Calculated properties

* cubic Nb (Fd-3m, No. 227): PET-MAD-S 1.6 (machine-learned potential) Voigt–Reuss–Hill shear modulus 44.32 GPa, aggregate Young's modulus Y (VRH) 121.1 GPa, E − E_bcc 178.4 meV per atom, ν (Hill average) 0.367, polycrystalline P-wave velocity 5.042 km/s, polycrystalline transverse sound velocity 2.314 km/s; vs observed: Nb (Im-3m): longitudinal speed of sound 4.92 km/s (polycrystal, 293 K), transverse speed of sound 2.1 km/s (polycrystal, 293 K); Nb (bcc, Im-3m): shear modulus 37.5 GPa, Young's modulus 105 GPa (298 K), Poisson's ratio 0.39
* cubic PdPt3Al8 (Pm-3m, No. 221): SevenNet-l3i5 (machine-learned potential) Voigt–Reuss–Hill shear modulus 12.46 GPa, aggregate Young's modulus Y (VRH) 36.19 GPa, C11 136.9 GPa, C12 121.9 GPa, C44 17.48 GPa, ν (Hill average) 0.453
* TaAsSe (Immm): PET-MAD-S 1.6 (machine-learned potential) Voigt–Reuss–Hill shear modulus 63.23 GPa, aggregate Young's modulus Y (VRH) 156.8 GPa, ν (Hill average) 0.240, polycrystalline P-wave velocity 4.340 km/s, polycrystalline transverse sound velocity 2.539 km/s, elastic-constant Debye temperature T_D 314.7 K
* orthorhombic BeSiSb2 (Aem2, No. 39): SevenNet-l3i5 (machine-learned potential) Voigt–Reuss–Hill shear modulus 26.62 GPa, aggregate Young's modulus Y (VRH) 70.93 GPa, highest Γ-point phonon frequency of the simulation cell 507.5 cm⁻¹, energy relative to the ordered I-42d structure 17.85 meV per atom, ν (Hill average) 0.332, polycrystalline P-wave velocity 4.737 km/s